MgAgInGa (R3m, No. 160) by r²SCAN -> ħω_p 6.18 eV, RMS Fermi velocity 10.7 ×10⁵ m/s, electrical resistivity times electron MFP 14.5 ×10⁻¹⁶ Ω m², ħω_p,min 5.12 eV, largest principal value of ω_p 6.65 eV, product of resistivity and electron mean free path along the most favourable axis 12.8 ×10⁻¹⁶ Ω m²
La3Ni8Zn3 (Immm) by r²SCAN -> ħω_p 2.70 eV, RMS Fermi velocity 2.75 ×10⁵ m/s, electrical resistivity times electron MFP 19.7 ×10⁻¹⁶ Ω m², ħω_p,min 2.14 eV, largest principal value of ω_p 3.36 eV, product of resistivity and electron mean free path along the most favourable axis 13.3 ×10⁻¹⁶ Ω m²